DFT results

With HSE06 band edges on the r2SCAN+rVV10 line-up, we obtain for a zero-bias MIM junction of FE Hf0.5Zr0.5O2(001) (Pca2_1) with W(110) on both sides (8 cation planes thick, ordered alloy, bcc W strained to fit the film, abrupt single-domain model, polarization counted from cubic fluorite, with Mg in place of all the outermost cations and 1 O removed for each outermost cation at its top interface, polarized away from the top interface) (remark: this method missed its lab check; the film became distorted at an interface) a conduction-band offset from the electrode Fermi level (P away from the interface) of 3.12 eV, an electron Schottky barrier height with polarization pointing toward the interface of 2.37 eV, a φBp at the interface where P points from the electrode into the film of 2.68 eV and a depth of the valence-band maximum below the electrode Fermi level (P toward the interface) of 3.42 eV.
Calculations on the TiN/o-Hf0.5Zr0.5O2/TiN stack in short circuit ((001)-oriented Pca2_1 film, Ti-terminated (111) electrodes) (8 cation planes thick, ordered alloy, rock-salt TiN strained to fit the film, single domain, polarization counted from cubic fluorite, with Sn in place of all the outermost cations at its top interface, polarized away from the top interface) with PBEsol on r2SCAN+rVV10 geometries (remark: the same calculation in HSE06 missed its lab check; an interface reacted; the film became distorted at an interface) yield a conduction-band offset from the electrode Fermi level (P away from the interface) of 2.34 eV, an electron Schottky barrier height with polarization pointing toward the interface of 0.52 eV, a φBp at the interface where P points from the electrode into the film of 1.68 eV and a depth of the valence-band maximum below the electrode Fermi level (P toward the interface) of 3.50 eV.